DFT results

When orthorhombic Fe2Te (No. 63) is calculated with r2SCAN+rVV10, the volume is 19.0 Å³ per atom.
When orthorhombic KLaTc2O6 (No. 63) is calculated with r²SCAN, the volume is 12.4 Å³ per atom.
When Sr3CoO3I2 (P-6m2) is calculated with r2SCAN+U, the volume is 23.9 Å³ per atom.
We ran r²SCAN on tetragonal CoZn2Al2 (No. 139) and found that its volume is 13.4 Å³ per atom.
We ran GGA-PBE on hexagonal CePt4B (No. 191) and found that its volume is 16.7 Å³ per atom.
We ran r2SCAN+rVV10 on SmSbTe (P4/nmm) and found that its volume is 28.8 Å³ per atom.
When hexagonal Ba2SrCl6 (No. 189) is calculated with r2SCAN+rVV10, the volume is 27.3 Å³ per atom.
When monoclinic Na2AgI4 (No. 8) is calculated with r²SCAN, the volume is 36.3 Å³ per atom.